First-principles data

[LDA] monoclinic HfVNb₂N₄ in P2/m, +1.6% equibiaxial strain in (100): cell length a = 5.187 Å, b = 3.107 Å, c = 5.410 Å, theoretical density = 9.559 g/cm³, mean NN distance = 2.147 Å, distance from hafnium to the closest atom in its first coordination shell = 2.167 Å
[GGA-PBEsol] orthorhombic LaCrGe₂ in Cmcm, sheared by +2.25% between the [100] and [001] axes: calculated bandgap = 0.0 eV